{"formula": "zincblende SiSn", "case": "+1.5% biaxial strain in the (111) plane, other dimensions held", "xc": "GFN1-xTB (tight binding)", "remark": "without LO-TO splitting", "highest zone-center phonon [cm-1]": 348}
{"formula": "HfMnPt₂", "sg": "P4/mmm", "xc": "PET-OMat-S (machine-learned potential)", "remark": "without LO-TO splitting", "highest zone-center phonon [cm-1]": 207}
{"formula": "IrRuO₃", "sg": "Pm-3m", "xc": "BEEF-vdW", "remark": "doubtful; without LO-TO splitting", "highest zone-center phonon [cm-1]": 517}
{"formula": "Ni₇SnAl₄", "sg": "P-3m1", "xc": "PBEsol", "remark": "without LO-TO splitting", "highest zone-center phonon [cm-1]": 385}
{"formula": "ZrGa2F8", "sg": "C2/m", "xc": "PET-MAD-S 1.6 (machine-learned potential)", "remark": "without LO-TO splitting", "highest zone-center phonon [cm-1]": 622}
{"formula": "SrAl₂ZrO₆", "sg": "P4/mmm", "xc": "rigid-ion Morse (force field)", "remark": "without LO-TO splitting", "highest zone-center phonon [cm-1]": 885}
{"formula": "Mn2CoPb3", "sg": "Cmmm", "xc": "PET-OMat-S (machine-learned potential)", "remark": "without LO-TO splitting", "highest zone-center phonon [cm-1]": 214}
{"formula": "Cr₃Fe", "sg": "Pm-3n", "xc": "HSEsol", "remark": "doubtful; without LO-TO splitting", "highest zone-center phonon [cm-1]": 319}
{"formula": "LiTlO", "sg": "C2/m", "xc": "rVV10", "remark": "without LO-TO splitting", "highest zone-center phonon [cm-1]": 519}
{"formula": "PdTl6", "sg": "P4/mmm", "xc": "HSE06", "remark": "without LO-TO splitting", "highest zone-center phonon [cm-1]": 109}
{"formula": "HfOS", "sg": "P2₁3", "case": "-1.5% uniaxial strain along [001]", "xc": "PBEsol", "remark": "without LO-TO splitting", "highest zone-center phonon [cm-1]": 604}
{"formula": "SrMgPd2Cd", "sg": "I-4m2", "xc": "HSE06", "remark": "without LO-TO splitting", "highest zone-center phonon [cm-1]": 218}
{"formula": "TiMoIrO₉", "sg": "P4mm", "xc": "SevenNet-l3i5 (machine-learned potential)", "remark": "without LO-TO splitting", "highest zone-center phonon [cm-1]": 877}
{"formula": "Co₂PtMn", "sg": "Pmmm", "xc": "PBEsol", "remark": "not the ground state; without LO-TO splitting", "highest zone-center phonon [cm-1]": 245}
{"formula": "MgScPdNi", "sg": "F-43m", "xc": "WC", "remark": "without LO-TO splitting", "highest zone-center phonon [cm-1]": 301}
{"formula": "MnRhCoGe", "sg": "F-43m", "xc": "PBEsol", "remark": "without LO-TO splitting", "highest zone-center phonon [cm-1]": 256}
{"formula": "Ni₂Co₃Cu₃Al₂", "sg": "Pm", "xc": "EAM (force field)", "remark": "without LO-TO splitting", "highest zone-center phonon [cm-1]": 393}
{"formula": "PbHgSeTe", "sg": "Pmm2", "xc": "WC", "remark": "without LO-TO splitting", "highest zone-center phonon [cm-1]": 154}
{"formula": "LiIrSi2O6", "sg": "R3", "xc": "MACE-MPA-0 (machine-learned potential)", "remark": "without LO-TO splitting", "highest zone-center phonon [cm-1]": 788}
{"formula": "ZnSiPAs", "sg": "Cc", "xc": "r2SCAN", "remark": "without LO-TO splitting", "highest zone-center phonon [cm-1]": 477}
{"formula": "AgNi3In", "sg": "P-1", "xc": "PET-OMat-S (machine-learned potential)", "remark": "without LO-TO splitting", "highest zone-center phonon [cm-1]": 315}
{"formula": "Ti₂SiMoC₄", "sg": "C2/m", "xc": "PET-OMat-S (machine-learned potential)", "remark": "without LO-TO splitting", "highest zone-center phonon [cm-1]": 712}
{"formula": "NbPtGa", "sg": "P-62m", "xc": "PET-OMAD-S (machine-learned potential)", "remark": "without LO-TO splitting", "highest zone-center phonon [cm-1]": 219}
{"formula": "IrPtAg2Al4", "sg": "P4mm", "xc": "PBEsol", "remark": "without LO-TO splitting", "highest zone-center phonon [cm-1]": 378}